Calculated properties

crystal  space group  theory  B0 [GPa]
SrPuO4  C2/m  r²SCAN  134